tetragonal Mn2PdRhTe2 [P-4m2], pair: Pd Rh by PET-OMATPES, in a cluster expansion on structures that the potential relaxed and DFT didn't => anti-site defect concentration at T = 1000 K (MLIP-trained CE) 50 %, energy of ordering from the cluster expansion of a machine-learned force field 0.0 meV per atom
rhombohedral LiMg4Pd4GeSb3 [R3m], pair: Ge Sb by PET-MAD, in a cluster expansion on structures that the potential relaxed and DFT didn't => anti-site defect concentration at T = 1000 K (MLIP-trained CE) 75 %, energy of ordering from the cluster expansion of a machine-learned force field 1 meV per atom